| crystal | symmetry | case | functional | result |
|---|---|---|---|---|
| Nb2FeNi3 | P63/mmc | neutral Fe vacancy, Fe-rich | r2SCAN meta-GGA | unrelaxed E_form 2.34 eV; ΔM_tot -6.5 μ_B |
| orthorhombic TmPdAl intermetallic | Pnma | (001) face, Tm termination above Pd | r2SCAN meta-GGA | γ_surf 1.6 J/m² |